amorphous Ga-Zn oxide (Ga:Zn = 1:1), Ga atom (bonded to 4 O; 3.23 Å from the defect) at an O vacancy holding one H (charge +1; as H on metal; the missing O was bonded to 2 Ga and 1 Zn; nearest metals Ga at 1.6 Å, Ga at 2.0 Å, Zn at 2.5 Å, Zn at 3.1 Å and Zn at 3.3 Å) | r²SCAN (remark: not checked against measurements; a learned potential made the glass; without the cell's charged background, about 0.2 eV higher per unit of positive charge; with the core hole its sign may differ) | initial-state chemical shift of the Ga 1s binding energy from its mean in the defect-free film -0.17 eV | initial-state Ga 1s core-level shift (CLS) from the same atom's binding energy in the pristine structure -0.28 eV